{"compound": "MnCoSi", "space_group": "P63/mmc", "method": "GGA-PBEsol", "volumetric mass density [g/cm³]": 7.217, "average nearest-neighbor distance [Å]": 2.327, "lattice parameter a [Å]": 3.920, "c [Å]": 4.909, "Si–neighbour distance averaged over the 11 closest atoms [Å]": 2.468, "expt.": "a = 4.03, c = 5.29 Å (hexagonal Ni2In type, 1273 K)"}